DFT results

TiNbSe4 (space group #10) (-2% biaxial strain in the (001) plane) was studied in rVV10, where its DOS near EF (about ±0.2 eV) equals 0.512 states/eV per atom, its strain energy Es equals 7.889 meV/atom and its ⟨σ∥⟩ (tension positive) equals -2.962 GPa.